r2SCAN ΔSCF on r2SCAN+rVV10 geometries run on bare AlN (10-10) substrate, surface Al atom (bonded to 3 N, and to O of the adsorbate; level with the adsorbate-free surface's top heavy atom; Al-N 1.78 to 1.90 Å, Al-adsorbate O 1.87 Å; one of 2 alike) beside reacted dicobalt hexacarbonyl tert-butylacetylene (rearranged), adsorbed at an areal density of 0.59/nm² (remark: its lab check passed, but had no case like this; other products may be lower) finished: Al 2p3/2 relative binding energy (substrate line set to zero) = 0.28 eV, initial-state Al 2p3/2 chemical shift referenced to the substrate signal = 0.15 eV, final-state contribution to the Al 2p3/2 core-level shift relative to the substrate peak = 0.13 eV